Calculated properties

Calculations on the reaction F(g) → F(surface) on initially clean NiSi(010) (Pnma setting, b the shortest axis) after adsorption of 14.2 F/nm² (cell area 1.13 nm²) with RPBE//r2SCAN+rVV10 (remark: not checked against measurements; a rebuilt layer, which a real surface needn't reach; the starting surface has a lower form) yield a coverage-averaged reaction energy, 0 → this coverage of -4.62 eV.
With RPBE//r2SCAN+rVV10, we obtain for the reaction O(g) → O(surface) on monolayer MoS2, after adsorbing 5.7 O per nm² (1.40 nm² cell) (remark: not checked against measurements; a rebuilt layer, which a real surface needn't reach) a coverage-averaged reaction energy, 0 → this coverage of -3.65 eV.